Computed values

Q: What does r2SCAN meta-GGA give for an O atom (bonded to 1 Ga and 2 Zn; 3.91 Å from the defect) at interstitial H (charge +1; as a hydroxyl; nearest metals Zn at 2.4 Å, Zn at 2.4 Å, Zn at 2.4 Å, Ga at 2.4 Å and In at 2.7 Å) in InGaZnO$_{4}$ in a low-density amorphous state at 5.53 g/cm³ (remark: such values missed their lab check; a learned potential made the glass)?
A: The C_Q(¹⁷O) is 5.34 MHz and the η$_{Q}$ is 0.40.